First-principles data

monoclinic HfO2 (P21/c), Zr on Hf's site next to interstitial Cu, charge 0, spin 1/2, about C1 symmetry, nucleus: O with 3 Hf at 2.10 to 2.29 Å, 1 Cu at 2.19 Å and 1 Zr at 2.24 Å, 2.24 Å from the atom with the most spin | r²SCAN on HSE06 geometries (remark: this charge is never the stable one; in a test radical the isotropic part was over 25% off the all-electron value) | isotropic ¹⁷O hyperfine coupling a -48.4 MHz | axial ¹⁷O hyperfine coupling b (A∥ = a + 2b) -10.2 MHz
monoclinic ZrO2 (P21/c), Ru on Zr's site, charge +2, spin 1, about C1 symmetry, nucleus: O with 1 Ru at 1.90 Å and 2 Zr at 2.21 to 2.22 Å, 1.9 Å from the atom with the most spin | r²SCAN on HSE06 geometries (remark: the ground state is unsure; in a test radical the isotropic part was over 25% off the all-electron value) | isotropic ¹⁷O hyperfine coupling a -13.4 MHz | axial ¹⁷O hyperfine coupling b (A∥ = a + 2b) -12.6 MHz